* interstitially dissolved carbon just under the stepped (211) face of rhodium, 1.4 × 10¹⁴ C atoms/cm², most stable position down to a depth of 2.15 Å: BEEF-vdW on rescaled rev-vdW-DF2 geometries (remark: the same calculation in rev-vdW-DF2 missed its lab check on pure metals) absorption energy E_abs (C from gaseous CH₄ minus 2 H₂, negative values exothermic) 1.71 eV, ΔE relative to on-surface C 0.62 eV
* subsurface boron occupying an interstitial position in Si-terminated tetragonal WSi₂(112), 1.2 boron atoms per nm², in the most stable of the sites lying 2.15 to 4.3 Å under the surface: r2SCAN+rVV10 on rescaled rev-vdW-DF2 geometries (remark: the same calculation in rev-vdW-DF2 missed its lab check on pure metals) boron absorption energy (gas reference: BH₃ minus 3/2 H₂, negative for exothermic uptake) -0.11 eV